Calculated properties

- Bi₁₈CIn₅Zr₃₀ in R-3m, No. 166: DFT (r2SCAN) rigidity modulus 56 GPa, Young's modulus 141 GPa
- GaIrOs₃Si₃ in R3, No. 146: r2SCAN+rVV10 rigidity modulus 104 GPa, Young's modulus 270 GPa
- AlCo₃Fe₂ in P-3m1, No. 164: DFT (r2SCAN) rigidity modulus 122 GPa, Young's modulus 306 GPa
- alpha-selenious anhydride: DFT (r2SCAN) rigidity modulus 13 GPa, Young's modulus 33 GPa
- Ca₄N₂Se in Fd-3m, No. 227: r2SCAN+rVV10 rigidity modulus 10 GPa, Young's modulus 28 GPa
- Ti4Ge2C3 in P-3m1: DFT (r2SCAN) rigidity modulus 122 GPa, Young's modulus 297 GPa
- BNNiSr in P4/nmm, No. 129: r2SCAN+rVV10 rigidity modulus 64 GPa, Young's modulus 164 GPa
- AlBaO₄Sm in P2₁2₁2₁, No. 19: DFT (r2SCAN) rigidity modulus 64 GPa, Young's modulus 164 GPa
- BCNb₂ in Cmcm, No. 63: r2SCAN+rVV10 rigidity modulus 173 GPa, Young's modulus 429 GPa
- Ga₃N₃OZn in P1, No. 1: r2SCAN+rVV10 rigidity modulus 91 GPa, Young's modulus 234 GPa
- F₄KPd₄Se₂ in P-42m, No. 111: DFT (r2SCAN) rigidity modulus 11 GPa, Young's modulus 30 GPa
- Rh2WO6 in P-31m: DFT (PBEsol) rigidity modulus 111 GPa, Young's modulus 292 GPa
- B₂₄Br₄Cs₃K₉O₄₀ in Cm, No. 8: DFT (r2SCAN) rigidity modulus 36 GPa, Young's modulus 90 GPa
- Mo6N7 in P63mc: DFT (r2SCAN) rigidity modulus 214 GPa, Young's modulus 536 GPa
- BaCaO₆Ti₂ in Pmc2₁, No. 26: DFT (r2SCAN) rigidity modulus 59 GPa, Young's modulus 153 GPa
- Ca₇O₁₀Sc₂ in C2/m, No. 12: DFT (r2SCAN) rigidity modulus 77 GPa, Young's modulus 189 GPa
- HgTe₄Zn₃ in P-43m, No. 215: r2SCAN+rVV10 rigidity modulus 21 GPa, Young's modulus 55 GPa
- CdI2-type anhydrous magnesium chloride: r2SCAN+rVV10 rigidity modulus 14 GPa, Young's modulus 35 GPa
- CsS₃Sc₂ in P-3m1, No. 164: DFT (LDA) rigidity modulus 44 GPa, Young's modulus 109 GPa
- BKNiO₃ in P2₁3, No. 198: r2SCAN+U rigidity modulus 25 GPa, Young's modulus 68 GPa
- AuFeO₃ in Pnma, No. 62: r2SCAN+U rigidity modulus 53 GPa, Young's modulus 142 GPa
- As₂Nb₂Ta₂W₃ in I4/mmm, No. 139: DFT (r2SCAN) rigidity modulus 98 GPa, Young's modulus 238 GPa
- Ca3B2N4 in R-3m: DFT (r2SCAN) rigidity modulus 47 GPa, Young's modulus 121 GPa
- CuMoTi₂ in P4/mmm, No. 123: DFT (r2SCAN) rigidity modulus 40 GPa, Young's modulus 111 GPa